In2 O5 Ti1 (Pnma, #62)
functional: r2SCAN meta-GGA
bulk modulus: 183 GPa

C1 Zn3 Zr3(110) surface (Fd-3m, #227)
functional: r2SCAN meta-GGA
E_vac − E_F: 3.43 eV

Ag6CdBr8 (Fm-3m)
functional: r2SCAN+rVV10
net magnetization: 0.00 Bohr magnetons per atom

ordered GeTe0.5Se0.5 (Pm, #6), oxygen interstitial (O_i)
functional: a hydrogen-like model (on r2SCAN+rVV10's band mass)
remark: a hydrogen-like estimate
acceptor level above the VBM: 0.00 eV
deepest defect level measured from the nearest band edge: 0.00 eV

La35 Lu1 Mo6 O72 (P1, #1)
functional: r2SCAN meta-GGA
ρ: 6.19 g cm⁻³
decomposition energy (negative if stable): 13 meV/atom
E_coh per atom: 6.77 eV/atom

MgRh2Si (Fm-3m), (110) surface
functional: r2SCAN meta-GGA
E_vac − E_F: 4.37 eV

Al3 Sb3 Zr10 (Fmm2, #42)
functional: r2SCAN meta-GGA
cell volume per atom: 21.4 Å³ per atom

Ba1 Ge1 Na2 O4(101) surface (I-42m, #121)
functional: r2SCAN meta-GGA
γ_surf: 0.74 J/m2

Sr23Ni24GaO72 (P1)
functional: GGA-PBEsol
cell volume per atom: 11.9 Å³ per atom

K4As2Se5 (Cm)
functional: r2SCAN meta-GGA
net magnetization: 0.00 Bohr magnetons per atom

B2 Mo1 Nb2 (P4/mbm, #127)
functional: GGA-PBEsol
ρ: 8.40 g cm⁻³
decomposition energy (negative if stable): -32 meV/atom
density of states at the Fermi energy: 0.28 per eV per atom

InSe (P-3m1)
functional: r2SCAN+rVV10
bulk modulus: 28 GPa
observed: InSe (phase not stated): bulk modulus 24 GPa